DFT results

HSE06 gives Ta₂MoN₃ in R32, #155 (uniaxially strained by -1% along [0001]) a density of electronic states g(E) within roughly 0.2 eV on either side of the Fermi level of 0.297 states/eV per atom, a strain-induced change in total energy of 2.342 meV per atom and a stress along the uniaxial loading direction (positive for tension) of -7.677 GPa.
DD-RSH-CAM predicts that smithsonite (ZnCO3) in R-3c (at 1.5 GPa) has a computed energy band gap of 8.4 eV.
HSE12s predicts that Ti₂Pt₂PbSi in P4̄m2, #115 has a computed minimum direct band gap of 1.135 eV.
PBEsol on HSE06 bands + SOC predicts that Al₂PAs in R3m, #160 ((0001)-plane biaxial strain: +1.5%) (remark: doubtful) has a p-type carrier mobility at 300 K (orientational average) of 160.6 cm2/V·s, an in-plane averaged hole mobility μ_h (strained plane, T = 300 K) of 136.9 cm2/V·s and a component of the hole mobility tensor normal to the strained plane at 300 K of 208.2 cm2/V·s.
TASK gives thortveitite-type indium disilicate a computed minimum direct band gap of 4.894 eV.
HISS predicts that CoB (cobalt monoboride) in Pnma, #62 (sheared by +1.5% between the [001] and [010] axes) has a strain-induced change in total energy of 1.346 meV per atom and a shear stress of 3.941 GPa.
r2SCAN gives In₄BAs₂PSb₂ in Cm, #8 a lattice constant a of 14.04 Å, a b-axis length of 4.204 Å, a unit-cell edge length c of 10.34 Å, a density of 5.540 g/cm³, an avg. NN distance r_NN of 2.439 Å and a lattice angle β of the conventional cell of 118.5 °.
HSE12s predicts that MgNi₂Al in P4/mmm, #123 (uniaxially strained by +2.25% along [110]) has a lowest zone-center optical phonon frequency (negative if imaginary) of 155.9 cm^-1.